DFT results

- Ni at the Rh Σ11 (113) symmetric tilt GB with [1-10] tilt axis (fcc), one impurity atom per 0.84 nm²: DFT-PBEsol (remark: the same calculation in r2SCAN missed its lab check) ΔE_seg for the most stable segregation site, bulk Rh substitutional reference (negative = attractive) -0.10 eV